Simulation summary

Formula & Symmetry & Method & Remark & Energy of mixing from NaLiH4N2 and AgLiH4N2 in the Fdd2 structure [meV/atom] \\
\hline
AgH₈Li₂N₄Na & #5 & PET-MAD-S 1.6 (machine-learned potential) & doubtful: the cell and its end members may not have kept one structure & 2.347 \\